{"formula": "orthorhombic chromium(III) tantalate", "sg": "Cmmm", "case": "cell parameters taken from CrVO4", "xc": "RPBE", "magnetic moment per atom [μ_B/atom]": 0.5}